DFT results

| crystal | symmetry | system | theory | remark | total (electronic + ionic) dielectric constant | lab value |
|---|---|---|---|---|---|---|
| monoclinic K₃Sc₃Se₂STe₃ | Cm | ε_[100] = -0.8%, uniaxial | PBEsol | doubtful | 16.3 | - |
| tetragonal K₂SrSnTe₄ | I4̄2m | ε_[100] = +0.75%, uniaxial | PBEsol | doubtful | 11.8 | - |
| delafossite ScCuO₂ | R3̄m | - | r2SCAN | - | 12.5 | - |
| orthorhombic BaCu₂HfS₄ | I222 | ε_[100] = +1.2%, uniaxial | r2SCAN | - | 13.8 | - |
| orthorhombic GaAl₄N₅ | Immm | - | PBEsol | - | 22.1 | - |
| orthorhombic Y₂ScInN₄ | Cmmm | - | PBEsol | doubtful | 95.0 | - |
| triclinic Cd₂Zn₄SeS₅ | P1 | ε_[001] = +1%, uniaxial | PBEsol | - | 9.7 | - |
| LaS2 | C2/m | on the lattice of LaSe2 | r2SCAN | - | 23.4 | - |
| LT-TiPtGe | - | ε_[110] = -0.75%, uniaxial | r2SCAN | - | 22.4 | - |
| monoclinic RbKAuAs | P2₁/m | - | r2SCAN | doubtful | 11.3 | - |
| rhombohedral NaLaS₂ | R3̄m | - | PBEsol | - | 14.4 | - |
| orthorhombic InGaB₂N₄ | Amm2 | ε_[010] = +1.2%, uniaxial | r2SCAN | - | 96.5 | - |
| KBrF2 | P63/mmc | - | r2SCAN | - | 5.2 | - |
| trigonal MgCdZnO₃ | P3̄m1 | uniaxial [0001] strain of -3%, laterally clamped | r2SCAN | - | 15.2 | - |
| tetragonal Sr₂SiO₄ | I4/mmm | - | r2SCAN | - | 17.4 | - |
| tetragonal Na₂SeO₄ | I4̄2m | - | r2SCAN | - | 4.0 | - |
| cubic Ra₂ZrSnO₆ | Fm3̄m | +1% biaxial strain parallel to (001) | r2SCAN | - | 23.8 | - |
| tetragonal Sc₂O₃ | P4̄2₁c | - | r2SCAN | - | 11.2 | Sc2O3 (bixbyite, Ia-3): static permittivity = 14 |
| rhombohedral perovskite KNbO₃ | - | ε_[11̄00] = +0.75%, uniaxial | r2SCAN | doubtful: the cells may differ in a second way, such as a distortion that only some of them made, so their differences needn't come from the stated change | 33.6 | unstrained KNbO3 (Amm2): static permittivity = 700 (293 K, approximate value) |
| monoclinic BiSb₃In₄O₁₂ | Pm | - | PBEsol | - | 37.0 | - |
| rhombohedral ThOHF | R3̄m | - | r²SCAN+D4 | - | 17.2 | - |
| K2Na2SeTe | P4mm | - | PBEsol | - | 9.4 | - |
| cubic KBaSb | F4̄3m | - | PBEsol | - | 9.8 | - |
| Ba3P2O8 | R-3m | - | PBEsol | - | 16.1 | - |
| triclinic Bi₄O₇ | P1̄ | +2% biaxial strain parallel to (001) | r2SCAN | - | 36.9 | - |
| brownmillerite Sr₂In₂O₅ | Ima2 | ε_[100] = -1.6%, uniaxial | r2SCAN | - | 12.5 | - |
| rhombohedral Cs₂RbRhF₆ | R3̄ | [112̄0], [0001] shear strain component = +0.75% | r2SCAN | doubtful: this method may have relaxed the cell to another structure than the given one | 7.3 | - |
| Ag2InAlSeS3 | P1 | - | PBEsol | doubtful | 10.2 | - |
| monoclinic InGaAlSb₃ | Cc | - | r2SCAN | doubtful | 14.9 | - |
| rhombohedral LiCa₂AgI₆ | R3 | - | r2SCAN | - | 10.1 | - |
| cubic Sr₆ZrO₈ | Fm3̄m | ε_[111] = +3%, uniaxial | r2SCAN | - | 14.6 | - |
| SrInAlTeSe3 | Aem2 | - | r2SCAN | - | 10.1 | - |